First-principles data

## the third transition state in the aqueous cleavage of the B-O bond of BF2-OSi(OH)3 (a cluster model of borosilicate glass) by H2F3⁻, 3 further explicit waters, etchant at 1 mol/L, associative path; at this point: B-F forms and B-O breaks
B3LYP-D4/C-PCM results
boron–oxygen separation along the bond to the leaving group: 2.740 Å
absolute value of the imaginary frequency: 48 cm⁻¹

## reactant complex of the gas-phase insertion Co(tmeda)Cl2 + SiF2 → Co(SiClF2)(tmeda)Cl, quartet; tmeda: tetramethylethylenediamine
ωB97M-V//ωB97X-D3(BJ) results
remark: not checked against measurements
H_rel (298 K, separated reactants as zero): -55.0 kJ/mol

## elementary step COH* + * → CO* + H* on Pt(111)
optB88-vdW//rev-vdW-DF2 results
remark: not checked against measurements
reaction energy with each species adsorbed separately: -0.47 eV

## zinc blende CdTe (F4̄3m, no. 216), point defect F(Te), charge +1, atom: Cd with 3 Te at 2.76 Å, 4.1 Å from the defect
PBEsol ΔSCF on r2SCAN geometries results
remark: such values missed their lab check, which had only other elements
Cd 3d BE shift vs. pristine crystal: 0.65 eV

## clean Ge(001)-2×1, neutral Al atom on Ge's site, 1.28 nm² cell
RPBE//r2SCAN+rVV10 results
remark: r2SCAN+rVV10 missed its lab check
layer-9-to-layer-2 segregation energy, negative values favour segregation: 0.01 eV

## amorphous GaZnO_x (Ga/Zn = 2/1), O atom (of a hydroxyl; neighbours Zn at 1.91 Å (which has 4 O), Zn at 1.95 Å (4 O), Zn at 2.07 Å (4 O); H at 1.017 Å; 1.02 Å from the defect) at interstitial H (charge +1; as a hydroxyl; nearest metals Zn at 2.2 Å, Zn at 2.4 Å, Zn at 2.5 Å, Ga at 2.7 Å and Zn at 2.9 Å), broadening width 1 eV, energies corrected to reproduce the experimental peak in ZnO
r2SCAN with half a core hole results
remark: such values missed their lab check; a learned potential made the glass
O K-edge XANES onset energy at σ = 0.25 Mb: 533.54 eV
centroid energy of the O K-edge absorption spectrum between 528 and 548 eV: 540.74 eV
oxygen K-edge absorption peak energy (1st of 2 peaks): 536.9 eV
energy of the 2nd of 2 maxima in the oxygen K-edge X-ray absorption spectrum: 541.3 eV

## rutile TiO2 (P42/mnm), Al on Ti's site next to F on O's site, charge +1, spin 1/2, about C1 symmetry, nucleus: O with 3 Ti at 1.93 to 1.98 Å, 2.74 Å from the atom with the most spin, mean of 2 alike
r2SCAN on HSE06 geometries results
remark: in a test radical the isotropic part was over 25% off the all-electron value
a_iso(¹⁷O): -4.17 MHz
electron–nuclear dipolar coupling constant T for ¹⁷O (A∥ = A_iso + 2T): -4.32 MHz

## monoclinic HfO₂ (P2₁/c, no. 14), nearest-neighbor Nb(Hf)–Oᵢ pair, charge 0, spin 1/2, about C1 symmetry, nucleus: Hf with 8 O at 2.04 to 2.36 Å, 2.18 Å from the atom with the most spin
DD-PBE0 on HSE06 geometries results
remark: this charge is never the stable one
Voronoi atomic spin population ρ: -0.013 electrons

## α-cristobalite SiO2(101) with 4.9 single silanols per nm², band of the umbrella of CH3 bonded to Si (3 modes per cell) at the reacting site after the step Hf-O-H* + SiMe3(NMe2) → Hf-O-SiMe3* + HNMe2 (earlier: HfCl4 binds at O-H and loses Cl as HCl, then H2O replaces the grafted group's Cl with OH, releasing HCl (three times)), 1.6 nm² cell
PBEsol results
remark: not checked against measurements; another conformer than in r2SCAN+rVV10; a dipole slope is far from the other methods'; the product may have lower forms; rough, from few k-points
IR band intensity per simulation cell (sum over both field directions parallel to the surface): 91 km/mol

## germanium vacancy close to the Ge(001)/GeO₂ interface, 0.9 Å into the Ge from interface 1, at a site bonded to 2 Ge + 2 O
TASK results
remark: one site in one model; one charge is only metastable; the defect moves or rebonds away from this site; includes a wider rearrangement of the stack; the carrier is trapped on other atoms nearby; not converged with the cell's size; the same calculation in HSE06 missed its lab check
Fermi energy relative to the Ge VBM at which charge states 0 and -1 are equally stable: 1.05 eV

## the reaction CH3CHCH2* → CH2CHCH2* + H* on Ir(100)
r2SCAN+rVV10//rev-vdW-DF2 results
remark: the same calculation in rev-vdW-DF2 missed its lab check
transition-state energy relative to the adsorbed reactant: 0.26 eV
transition-state energy relative to the gas-phase reactant: -1.69 eV

## conversion of adsorbed Ni(CH₃)Cl and adsorbed hydrogen into adsorbed NiCl and adsorbed CH₄ on Ni(111)
r2SCAN+rVV10//rev-vdW-DF2 results
remark: the same calculation in rev-vdW-DF2 missed its lab check; the saddle is only one stage's, and another may be higher; DFT didn't follow the whole path
activation energy relative to the separately adsorbed reactants: 0.61 eV

## amorphous In-Ga-Zn oxide (In:Ga:Zn = 2:3:1), O atom (bonded to 1 In and 2 Ga; 3.23 Å from the defect) at an O vacancy holding two H (charge +2; as one H on metal and a hydroxyl; the missing O was bonded to 2 In and 2 Ga; nearest metals Ga at 1.9 Å, Ga at 2.4 Å, In at 2.5 Å, In at 3.0 Å and In at 3.4 Å)
HSE06 on r2SCAN geometries results
remark: such values missed their lab check; a learned potential made the glass
electric quadrupole coupling constant C_Q of the O-17 nucleus: 5.67 MHz

## Al2Ti (Cmmm), antisite disorder, long-range order parameter 0.74, where 1 is ordered and 0 random, begun with parallel moments
LDA on PBEsol geometries results
remark: relaxed without spin
DOS at E_F: 0.62 states/(eV atom)
E − E_perfect per atom: 0.109 eV/atom

## hydroxylated SnO₂(110) surface of rutile carrying 4.7 terminal plus 4.7 bridging OH per nm², O atom (in HO2; bonded to H and O; accepting an H bond from O, donating an H bond to O) of the adsorbed product of the step OH* + H2O2 → OOH* + H2O, surface coverage 0.78 nm⁻²
r2SCAN ΔSCF on r2SCAN+rVV10 geometries results
remark: not checked against measurements; the product may have lower forms
BE(O 1s) − BE(O 1s of O bonded to H and O in gaseous H₂O₂): -2.39 eV
initial-state part of the O 1s BE shift, referenced to O bonded to H and O in gaseous H₂O₂: 0.07 eV
ΔE_FS(O 1s) relative to O bonded to H and O in gas-phase H₂O₂: -2.46 eV

## gas-phase protolysis MnCp2 + PH3 → Mn(PH2)Cp + CpH
r2SCAN-D4//ωB97X-D3(BJ) results
remark: the same calculation in ωB97M-V missed its lab check on activation energies; a ground state's spin is unsure
activation enthalpy at 298 K (from separated reactants, sextet path): 66.0 kJ/mol

## Sb_4 on α-Al₂O₃(0001) with 15.3 μ-OH per nm² (hydroxylated surface), most stable configuration found, no reaction with the surface
HSE06+D3(BJ)//r2SCAN+rVV10 results
remark: the same calculation in r2SCAN+rVV10 missed its lab check
energy gain per atom on clustering of isolated adatoms (positive if clustering is favourable): 1.92 eV
per-atom atomisation energy of the adsorbed cluster into gas-phase atoms, leaving the clean slab: 2.53 eV
dissociation energy into adsorbed 2-atom and 2-atom clusters: 2.91 eV

## Pca2₁ Hf₀.₅Zr₀.₅O₂ with 3.12% Sr on cation sites, compensated by vacancies on 1.56% of O sites, (001) epitaxial film, +1% biaxial strain, alloy modeled by one Zr₁₆Hf₁₅SrO₆₃ SQS, polarization reversal of 32 formula units along the lowest path found without constraints
PBEsol results
remark: not checked against measurements
ferroelectric switching barrier: 26.3 meV per formula unit

## AlN (P6₃mc, no. 186), cleavage through a sheet of Mn on Al sites in the (10-10) plane, hexagonal wurtzite, manganese sheet concentration 1.62 atoms per nm² or 1 for every 4 primitive 2D cells, uncharged cell, split between atomic planes spaced 1.79 Å, each surface exposing both Al and N
r2SCAN results
remark: not checked against measurements; may depend on the slab's thickness
change in relaxed work of separation per Mn atom (bulk-to-surface segregation energy, negative if embrittling): -1.36 eV
relative change in relaxed W_sep vs. the pure crystal: -7.3 %
energy per unit cross-sectional area to cleave into two relaxed surfaces: 4.49 J m-2

## wurtzite GaN, nearest-neighbor Cd(Ga)–Cd(Ga) pair, spin magnetic moments of 3 and 2 μB in charge states +1 and 0, respectively
r2SCAN results
remark: the spin is unsure; one charge would lose its carrier to a band; such barriers missed their lab check, and real ones can be far lower
classical h⁺ capture barrier (CCD curve crossing, q_initial = 0): 0.17 eV
Marcus barrier for hole capture in charge state 0: 0.17 eV

## one Rh adatom at the A step of Hf(0001), the step with a square microfacet
transition-state theory on RPBE with PBEsol's prefactor results
remark: the same calculation in r2SCAN+rVV10 missed its lab check on barriers; the slab's magnetism may be an artefact
k_terrace per path for hopping (T = 25 °C): 2.1e+06 s⁻¹
k_terrace per path for hopping (T = 100 °C): 3.7e+07 s⁻¹
k_terrace per path for hopping (T = 250 °C): 9.6e+08 s⁻¹
k_terrace per path for hopping (T = 400 °C): 5.9e+09 s⁻¹

## gaseous Fe(C6H6)(C4H6), name: (benzene)(butadiene)iron
G0W0@ωB97X-D3(BJ)//ωB97X-D3(BJ) results
remark: not checked against measurements
ionization energy of occupied level 19, counted from the highest, degenerate levels grouped: 20.1 eV
ionization energy of occupied level 20, counted from the highest, degenerate levels grouped: 21.9 eV
ionization energy of occupied level 21, counted from the highest, degenerate levels grouped: 24.1 eV
ionization energy of occupied level 22, counted from the highest, degenerate levels grouped: 24.9 eV
ionization energy of occupied level 23, counted from the highest, degenerate levels grouped: 27.1 eV

## beta-Ga₂O₃ (C2/m, no. 12), point defect Si(O), threefold-coordinated O site with two tetrahedral Ga neighbors, neutral charge state, Si relaxed off-center, defect concentration 1×10²⁰ cm⁻³, directionally averaged
PBEsol (partly with r2SCAN force constants) + T-matrix and Boltzmann transport results
remark: the same calculation in r2SCAN missed its lab check
lattice thermal conductivity at 300 K with defect scattering from the mass difference only: 16.8 W m-1 K-1
lattice thermal conductivity at 300 K with defect scattering from force-constant changes only: 13.2 W m-1 K-1

## wurtzite OZn, nearest-neighbor Cu(Zn)–Hᵢ pair, spin magnetic moments of 1 and 0 μB in charge states +1 and 0, respectively
HISS results
generalized coordinate change ΔQ, charge states +1/0: 2.66 amu^½ Å
largest atom displacement on changing charge state, +1/0: 0.27 Å